crystal, space group, functional, energy relative to the composition-weighted average of Ba₄RhAsBr₂ and Ba₄RhAsCl₂ in their P2/m forms [meV/atom]
RhBa₄AsBrCl, "P2/m, #10", WC, -3.748